compound	symmetry	method	mean distance from the Mg site to its 4 nearest neighbours [Å]
Mg2Zn4Se4TeS	Cm	DFT (r2SCAN)	2.567
In2MgCu2Se5	Cm	DFT (r2SCAN)	2.573